orthorhombic BaNpS<sub>3</sub> (space group Pnma) by r2SCAN+rVV10 → shear modulus μ 27.0 GPa, modulus of elasticity in tension 71.0 GPa, Poisson's ratio (μ) 0.32, D<sub>calc</sub> 5.65 g/cc, modulus of hydrostatic compression 64.6 GPa, universal elastic anisotropy (A<sub>U</sub>) 0.48
orthorhombic BaCuAl<sub>2</sub> (space group Cmcm) by r²SCAN → per-atom electron population of the occupied Ba(5p) states 6.0, occupied Ba 5p band center relative to the Fermi level -13.87 eV, per-atom electron population of the occupied Cu(3d) states 9.7, occupied Cu 3d band center relative to the Fermi level -3.59 eV, per-atom electron population of the occupied Al(3p) states 2.7, occupied Al 3p band center relative to the Fermi level -2.54 eV
rhombohedral MgTi<sub>4</sub>(PO<sub>4</sub>)<sub>6</sub> (space group R-3) by r²SCAN → r²SCAN bandgap excluding SOC 3.02 eV
tetragonal Ba<sub>2</sub>AgZn<sub>3</sub>Ge<sub>4</sub> (space group P-4m2) by r²SCAN → stiffness matrix element C<sub>11</sub> 98.4 GPa, stiffness matrix element C<sub>12</sub> 38.9 GPa, stiffness matrix element C<sub>13</sub> 43.7 GPa, stiffness matrix element C<sub>33</sub> 98.5 GPa, stiffness matrix element C<sub>44</sub> 47.4 GPa, stiffness matrix element C<sub>66</sub> 34.9 GPa